Calculated properties

Formula	Space group	Functional	Result
Ti$_6$Nb$_2$MoNi$_3$	Cmmm	DFT-HSE06	formation energy per atom -0.15 eV per atom
TaNbMoP3	Cm	DFT-r2SCAN	mass per unit volume 8.317 g/cm^3; average nearest-neighbor distance 2.490 Å; cell length a 8.687 Å; lattice parameter b 3.295 Å; unit cell dimension c 6.591 Å; conventional unit-cell parameter β 101.6 deg